First-principles data

optB88-vdW//r2SCAN+rVV10 gives the reaction Ru(tmm)(CO)3 → C7H5O3Ru* + H* (by C-H scission; Ru(tmm)(CO)3 = tricarbonyl(trimethylenemethane)ruthenium) on bare Ru(0001) (1.01 nm² cell) (remark: not checked against measurements) an energy change of reaction from isolated reactants to adsorbed products of -3.30 eV.
RPBE//rev-vdW-DF2 predicts that the reaction TiBr* → Ti* + Br* on Al-terminated Al3Ti(110) (remark: this method puts whole depositions too far uphill; the program warned about an electronic state) has a ΔE of reaction with adsorbates at infinite separation of 1.00 eV.
r2SCAN+rVV10 gives the reaction O-H* + SiMe2(NMe2)2 → O-SiMe2(NMe2)* + HNMe2 (SiMe2(NMe2)2 = bis(dimethylamino)dimethylsilane) on disordered RuO2 layer on Ru(0001), with 3.8 OH per nm² (a model of ruthenium's native oxide) (1.57 nm² cell) (remark: not checked against measurements; one patch of a glass that a learned potential made) a ΔE, separated reactants → separated products of -1.30 eV.
HSE06-D3(BJ)//r2SCAN+rVV10 with a ωB97M-V cluster correction gives the reaction Cl* + H* → HCl(g) (recombinative desorption) at neighbouring atoms of two dimers in one row (Ge-Cl and Ge-H) on otherwise H-covered Ge(001)-2×1 with its in-plane lattice constant strained by +1.5% (2.64 nm² cell) (remark: not checked against measurements) a reaction energy to the separated products of 2.46 eV.